Calculated properties

Formula	Case	Functional	Remark	Result
polar orthorhombic (Pca21) ZrO2 with Er on 6.25% of the cation sites and compensating vacancies on 1.56% of the O sites	clamped to the polar phase's (001) plane at 0% biaxial strain, in its own lowest orientation, one quasi-random Zr30Er2O63 cell	r2SCAN+rVV10	-	V/N_cation 34.22 Å^3; σ_in-plane, mean (+ tensile, − compressive) 0.0 GPa
zinc blende ZnO with Se on 4.17% of the anion sites	stress-free, Zn48O46Se2 cell	r2SCAN+rVV10	-	V/N_cation 24.03 Å^3
GaN in the flat-layer P6_3/mmc-type hexagonal structure (planarity imposed), with Ca on 8.33% and Zr on 8.33% of cation sites	wz (0001) in-plane lattice, ε_∥ = +2%, 1 SQS, Ga40Ca4Zr4N48	r2SCAN+rVV10	-	V/N_cation 23.22 Å^3; lattice constant ratio (c/a) 1.450; σ_in-plane, mean (+ tensile, − compressive) -8.1 GPa
polar orthorhombic (Pca21) ZrO2	biaxial strain +1% in the (101) film plane, domain-wall-free polarization switching through the t-phase	r2SCAN+rVV10	-	transition-state volume per cation 34.16 Å^3; calculated energy gap (at the transition state) 4.6 eV
vacancy-compensated N-doped ZrO2 in the antipolar Pbca phase (anion sites 3.12% N, O sites 1.56% vacant)	coherent with the polar phase's (001) plane at -2% biaxial strain, in its own energetically preferred orientation, Zr32O61N2 simulation cell	r2SCAN+rVV10	-	V/N_cation 33.76 Å^3; σ_in-plane, mean (+ tensile, − compressive) -0.5 GPa
magnesium-doped ZrO2 in the polar Pca2_1 phase, Mg on 6.25% of cation sites with compensating V_O on 3.12% of O sites	uniform cation-plane-crossing switching path through Pbcm (oxygen crosses), (001) film, ε_biax = +2%, one quasirandom Zr30Mg2O62 cell	r2SCAN+rVV10	includes an atom's hop to another site	transition-state volume per cation 33.89 Å^3; calculated energy gap (at the transition state) 3.5 eV
polar orthorhombic (Pca21) HfO2 with Y on 12.5% of the cation sites and W on 6.25% of the cation sites	stress-free, one quasi-random Hf26Y4W2O64 cell, lowest unconstrained path found for polarization reversal in 32 formula units	r2SCAN+rVV10	the saddle is unconfirmed	transition-state volume per cation 34.22 Å^3; calculated energy gap (at the transition state) 3.0 eV
yttrium-doped HfO2 in the polar Pca2_1 phase, Y on 6.25% of cation sites with compensating V_O on 1.56% of O sites	(001) film, -1% biaxial strain, one Hf30Y2O63 SQS, lowest-barrier unconstrained switching path found, 32 f.u.	r2SCAN+rVV10	-	transition-state volume per cation 33.15 Å^3; calculated energy gap (at the transition state) 4.1 eV
wurtzite AlN with Zn on 8.33% of the cation sites and Ti on 8.33% of the cation sites	(0001) film at +3% biaxial strain, one quasi-random Al40Zn4Ti4N48 cell, lowest unconstrained path found for polarization reversal in 48 formula units	r2SCAN+rVV10	-	transition-state volume per cation 22.15 Å^3; c/a ratio at the transition state 1.516; calculated energy gap (at the transition state) 1.9 eV